Mg2In7 (space group P-31m), (0001) surface, 14.6 Å film; BEEF-vdW (remark: doubtful: it includes the strain energy of another functional's geometry); surface energy 0.35 J/m²
Sn$_{2}$PbRb$_{2}$Se$_{4}$ (space group No. 12); rMS-RPBEl; calculated band gap 0.83 eV
NiInO$_{3}$ (space group No. 62), (001)-oriented surface, 10.2 Å thin film; hybrid DFT (HSE06) (remark: doubtful); electron affinity 6.11 eV
AgPt$_{2}$B (space group No. 11), (110)-oriented surface, 12.5 Å thin film; DFT (r2SCAN); density of states within about 0.2 eV of the Fermi level 0.290 states/eV per atom